Calculated properties

Q: What does HSE06 give for a Nb_Ta center in Ni3Ta (P63/mmc) (site fraction 1/6)?
A: The near-Fermi-level density of states (DOS, window half-width ≈ 0.4 eV) is 0.316 states/eV per atom.

Task: estimate the HISS result for a Co_Pd center (site 4 of 4) in Bi2CuPd9 (P4/mmm) (site fraction 1/18).
Answer: near-Fermi-level density of states (DOS, window half-width ≈ 0.4 eV) 0.262 states/eV per atom, spin polarisation of the electronic states near the Fermi level -6.86 %, total magnetization of the cell 2.997 Bohr magnetons and largest local spin magnetic moment μ_spin 2.635 Bohr magnetons

Q: What does BEEF-vdW give for Ga2Ge2La (P-3m1) (remark: doubtful: it includes the strain energy of another functional's geometry)?
A: The ΔHf is -0.4 eV per atom.

Q: What does EAM (force field) give for Co6PdNi (P3m1) (remark: without LO-TO splitting)?
A: The highest phonon wavenumber at q = 0 (without LO–TO splitting) is 313 cm⁻¹.